DFT results

[DFT-r2SCAN] CaO12P4Sn (C2/c, monoclinic): electron effective mass = 2.90 m_0